Calculated properties

## c-Si, pair made of a single vacancy and the O interstitial, charge-state-specific ground-state geometry
DD-r²SCAN results
Ω_rel for q = -1 with EF at the valence-band maximum: -11.3 Å³
relaxation volume at charge -1, Fermi level at the bottom of the conduction band: -8.5 Å³
minimum dE_f/dε over defect orientations for biaxial tensile strain in the (001) plane, q = -1, EF at the VBM: 16 meV/%
largest (most positive) strain derivative of the formation energy among defect orientations, (001) biaxial tension, charge state -1, Fermi level at the valence band maximum: 232 meV/%
strain derivative of the defect formation energy for uniaxial stress along [110] (tensile strain positive), charge state -1, EF at the VBM, minimum over defect orientations: 7 meV/%
max. dE_f/dε over orientations (uniaxial stress ∥ [110], tensile ε > 0, q = -1, EF = E_VBM): 168 meV/%

## a-InGaZnO4, In atom (bonded to 5 O and 1 H; to 6 O without the defect; 1.98 Å from the defect) at an O vacancy holding one H (charge -1; as H on metal; the missing O was bonded to 2 In, 1 Ga and 1 Zn; nearest metals In at 2.1 Å, Ga at 2.1 Å, Zn at 2.2 Å, In at 2.3 Å and Zn at 3.3 Å)
DFT (r2SCAN) results
remark: such values missed their lab check, which had only other elements; a learned potential made the glass; it may ionize in a larger cell; metals trap two of the electrons, and in HSE06 such forms are almost never as stable as charge +1
¹¹⁵In NQCC (C_Q): 140 MHz
quadrupole asymmetry parameter η: 0.53

## bare W(110) versus amorphous SiO2 with 4.1 OH per nm², initial uptake of HfCl4 after the inhibitor trichloro(propyl)silane (100 Pa; a full layer wherever it stays), precursor at 10 Pa
transition-state theory on rev-vdW-DF2//r²SCAN+rVV10 (no better than guessing on published processes) results
remark: this method missed its lab check on sticking probabilities; first steps on ideal surfaces, not a film's selectivity; one patch of a glass that a learned potential made; the slab has a lower form; this approach missed its lab check on selectivity; uptake on W(110) is rough
decadic logarithm of the uptake rate ratio r(W(110))/r(SiO2) at 150 °C: 0.1
decadic logarithm of the uptake rate ratio r(W(110))/r(SiO2) at 250 °C: 0.2

## Ru(cyclo[CH2CHCHCHCHCH])(PhEt) adsorbed on Ru(0001), PhEt: ethylbenzene
r²SCAN+rVV10//rev-vdW-DF2 results
remark: the same calculation in rev-vdW-DF2 missed its lab check
ΔEf (vs. Ru(s), CH4(g), H2(g)): 12.51 eV